formula  space group  functional  result
orthorhombic HoYCr2O8  F222  r2SCAN+U  me* 4.10 m_0
ScPd2Ag  P4/mmm  r²SCAN  real part of the dielectric function at 633 nm 7.7; imaginary part of the relative permittivity at 633 nm 32
monoclinic In2GeI8  C2/m  r2SCAN+rVV10  calculated lowest direct bandgap 2.00 eV; calculated band gap with SOC 1.74 eV
monoclinic Sc2Rh3Ga2  C2/m  r²SCAN  σ_abs/V for a small spherical nanoparticle in water at λ = 400–700 nm 15 μm²/μm³; σ_abs/V for a small spherical nanoparticle in water at λ = 700–1350 nm 5.5 μm²/μm³
tetragonal Sc2CuAu  P4/mmm  r²SCAN  ħω_p (intraband, unscreened) 5.20 eV; smallest principal Drude plasma energy ħω_p 5.00 eV; lowest bulk plasmon energy 12.44 eV; −ε′/ε″ (633 nm) 0.46; αs (opaque sample) 41 %; visible light transmission (VLT) through a 10 nm film 56 %
tetragonal YMg8Ag4  I4/mmm  r²SCAN  wavelength of the dip in reflectivity 520 nm; dip reflectance 58 %
trigonal C4H12Cl9NW3  P-3m1  r2SCAN+rVV10  density-of-states mass of conduction electrons 5.3 m_0; 300 K effective density of conduction-band states NC 3.1e+20 cm^-3; energy separation to the next conduction band of the same spin 0.26 eV; valence-band density-of-states effective mass 21 m_0; valence band effective density of states Nv at 300 K 2.5e+21 cm^-3; energy separation to the next valence band of the same spin 0.00 eV
tetragonal TbFe2Si2  I4/mmm  r²SCAN  ħω_p (intraband, unscreened) 3.95 eV; smallest principal Drude plasma energy ħω_p 3.51 eV; lowest bulk plasmon energy 16.92 eV; αs (opaque sample) 48 %; visible light transmission (VLT) through a 10 nm film 32 %; bandwidth of hyperbolic dispersion 0.00 eV
cubic ordered ZnTe0.125Se0.875  F-43m  r²SCAN  mean atoms-in-molecules (AIM) charge on Zn 0.80 e; mean atoms-in-molecules (AIM) charge on Te -0.60 e; mean atoms-in-molecules (AIM) charge on Se -0.83 e
Rb2Ag2NpS4  C2/m  r2SCAN+rVV10 shifted to the HSE06 gap  long-wavelength index of refraction 2.34; ion-clamped dielectric constant 5.50; n at 589 nm 2.62; optical birefringence (λ → ∞) 0.250; birefringence value (Δn) at λ = 589 nm 0.547; optical absorption edge at 1 μm⁻¹ (direct transitions only) 2.09 eV
triclinic Tc2As3  P-1  r²SCAN  mean atoms-in-molecules (AIM) charge on Tc 0.32 e; mean atoms-in-molecules (AIM) charge on As -0.21 e
rhombohedral CrTi4S8  R-3m  r²SCAN  ΔEf -1.44 eV atom⁻¹